Within PBE0-D3(BJ) on r2SCAN+rVV10 geometries, the reaction B-O + HCl → B-Cl + H-O of one molecule with one B-O bond in B/P co-doped amorphous silica (3 B and 2 P per 14 Si, Si28B6P4O75 supercell) (one typical site, d(B–O) = 1.35 Å, ∠B–O–Si = 142°, attacked B coordination 3 O, leaving O coordination 1 B + 1 Si) (remark: the same calculation in r2SCAN+rVV10 missed its lab check on reaction energies; the glass is a bond-switching model) is found to have a ΔE_rxn (vs. free molecule + empty glass, negative = favourable) of 0.55 eV.